Simulation summary

We ran r2SCAN on TiMoPd6 in P63/mmc (remark: the magnetic order is undecided) and found that its largest site-resolved magnetic moment is 0.76 μ_B, its magnetisation μ0M is 0.00 T, its magnitude of the spin polarisation of the Fermi-level density of states is 0.0 % and its ferromagnetic stabilization energy relative to the lowest competing magnetic order is -2.7 meV per magnetic atom.
We ran r2SCAN+rVV10 on Cd2 Cs1 P2 Tl1 in #129 and found that its computed Eg is 0.76 eV.